Computed values

r2SCAN+U predicts that tetragonal Ba2MnNbO6 (I4/mmm, no. 139) has a volume per atom of 13.5 Å^3/atom.